Formula & Functional & Remark & Thermodynamic threshold energy at 0 K [eV] \\
\hline
ionizing electron–YCl₃(NH₃) collision producing YCl₃ + NH₃⁺ + 2e in the gas phase & B2GP-PLYP-D3(BJ)//ωB97X-D3(BJ) & not checked against measurements & 11.57 \\
ion-pair production in the gas phase (e + CoI(CO) → Co(CO)⁺ + I⁻ + e) & PBE0-D3(BJ)//ωB97X-D3(BJ) & not checked against measurements & 7.41 \\
gas-phase electron–WF₃ collision process yielding the WF₂⁺ fragment ion, a neutral F atom and 2 free electrons & r2SCAN-D4//ωB97X-D3(BJ) & not checked against measurements; a ground state's spin is unsure & 13.87 \\
gas-phase reaction e + InHI → InI + H⁺ + 2e & r2SCAN-D4//ωB97X-D3(BJ) & not checked against measurements & 14.61 \\